At the PBEsol level, Cu1 F6 Rb1 (R3̄) shows an incompressibility of 17 GPa. At the SOGGA level, 4H-Ge (P6₃/mmc) (under uniaxial strain of +2% in the [0001] direction) shows an elastic strain energy of 3.432 meV atom⁻¹ and a tension-positive uniaxial stress of 2.588 GPa.